tetragonal MoNi (P4/mmm), (001) plane strained biaxially by -0.8% by WC → DOS within ~0.2 eV of E_F 1.074 states/eV per atom, average band velocity magnitude at E_F 3.926 10⁵ m/s
trigonal MoNb3W2 (P3m1), -1.6% axial strain in the [11-20] direction by revPBE → DOS within ~0.2 eV of E_F 0.642 states/eV per atom
Bi2FeAlO6 (P4/mmm), at 6 GPa by r2SCAN → DOS within ~0.2 eV of E_F 0.253 states/eV per atom, spin polarization near E_F -61.44 %
corundum-type O3Ti2 by PBE (remark: doubtful) → DOS within ~0.2 eV of E_F 0.397 states/eV per atom
cubic B6La (Pm-3m), external pressure of 2 GPa by rSCAN → DOS within ~0.2 eV of E_F 0.123 states/eV per atom
cubic Cr3Si (Pm-3n), (111) plane strained biaxially by -1.2% by PBEsol → DOS within ~0.2 eV of E_F 0.700 states/eV per atom
rhombohedral AgNi (R-3m) by PBEsol → DOS within ~0.2 eV of E_F 0.993 states/eV per atom, average band velocity magnitude at E_F 3.226 10⁵ m/s, highest spin moment of any atom 0.312 μ_B
hexagonal PbS2Sb (P63/mmc) by PBE (remark: doubtful) → DOS within ~0.2 eV of E_F 0.277 states/eV per atom